First-principles data

Crystal & Symmetry & System & Method & Distance between the Ge-Be neighbours that the load stretches most (at 12.5% tensile strain) [Å] & Distance between the Ge-Be neighbours that the load stretches most (at 15% tensile strain) [Å] & Distance between the Ge-Be neighbours that the load stretches most (at 17.5% tensile strain) [Å] & Distance between the Ge-Be neighbours that the load stretches most (at 20% tensile strain) [Å] & Distance between the Ge-Be neighbours that the load stretches most (at 21.1% tensile strain) [Å] & Distance between the Ge-Be neighbours that the load stretches most (at 22.5% tensile strain) [Å] \\
\hline
Ge (germanium) & Fd$\bar{3}$m, cubic & ordered alloy with Be substituting for 1 of 16 Ge atoms, Ge$_{15}$Be (R3m), uncharged cell, stretched in the [111] direction with all other strains free to relax & r2SCAN & 2.424 & 2.486 & 2.554 & 2.639 & 2.706 & 2.758 \\